According to DD-PBE0 on r2SCAN geometries, zirconium interstitial in amorphous InGaZnO<sub>4</sub> (Fermi level at mid-gap) (remark: not checked against measurements; a learned potential made the glass; the cell was lower at charge +3, which isn't counted) has a preferred charge state of 4 e.
At the HISS level, Al at the Si site near the SiO<sub>2</sub>-on-Al<sub>0.25</sub>Ga<sub>0.75</sub>N polar-face interfaces (1.3 Å into the amorphous SiO2 from interface 2, the N face, (000-1), of Al0.25Ga0.75N against SiO2, at a site bonded to 1 N + 3 O) (remark: one site in one model; the same calculation in HSE06 missed its lab check) shows an energy of the 0/-1 transition level relative to the valence-band edge of Al<sub>0.25</sub>Ga<sub>0.75</sub>N of 1.01 eV.